DFT results

Cl on O's site in amorphous In-Zn oxide (In:Zn = 5:1)
functional: DD-PBE0
remark: a learned potential made the glass; not checked against measurements; the sites that gave a value needn't be typical; some of the neutral vacancies are shallow in r2SCAN, and may ionise in a larger cell
standard deviation over sites of the Fermi level, counted upwards from the conduction band minimum, at which the ion takes two electrons and parts into a neutral O vacancy and a distant ion (charge +1): 0.52 eV

Cl on O's site in amorphous In-Ga oxide (In:Ga = 2:1)
functional: HSE06
remark: a learned potential made the glass; not checked against measurements; only 4 of 8 sites gave a value; the sites that gave a value needn't be typical; some of the neutral vacancies are shallow in r2SCAN, and may ionise in a larger cell
standard deviation over sites of the Fermi level, counted upwards from the conduction band minimum, at which the ion takes two electrons and parts into a neutral O vacancy and a distant ion (charge +1): 0.33 eV

Cl_O defect in a-In-Zn-O (In/Zn = 1/3)
functional: DD-PBE0
remark: a learned potential made the glass; not checked against measurements; some of the neutral vacancies are shallow in r2SCAN, and may ionise in a larger cell
standard deviation over sites of the Fermi level, counted upwards from the conduction band minimum, at which the ion takes two electrons and parts into a neutral O vacancy and a distant ion (charge +1): 0.29 eV

O-site Cl dopant in amorphous InGaZnO (In/Ga/Zn = 1/3/2)
functional: HISS
remark: a learned potential made the glass; not checked against measurements
standard deviation over sites of the Fermi level, counted upwards from the conduction band minimum, at which the ion takes two electrons and parts into a neutral O vacancy and a distant ion (charge +1): 0.30 eV

O-site F dopant in amorphous InGaZnO (In/Ga/Zn = 2/1/2)
functional: r²SCAN
remark: a learned potential made the glass; not checked against measurements; some of the neutral vacancies are shallow in r2SCAN, and may ionise in a larger cell
standard deviation over sites of the Fermi level, counted upwards from the conduction band minimum, at which the ion takes two electrons and parts into a neutral O vacancy and a distant ion (charge +1): 0.19 eV

O-site Cl dopant in amorphous InGaZnO (In/Ga/Zn = 5/1/3)
functional: HISS
remark: a learned potential made the glass; not checked against measurements; the sites that gave a value needn't be typical; some of the neutral vacancies are shallow in r2SCAN, and may ionise in a larger cell
standard deviation over sites of the Fermi level, counted upwards from the conduction band minimum, at which the ion takes two electrons and parts into a neutral O vacancy and a distant ion (charge +1): 0.47 eV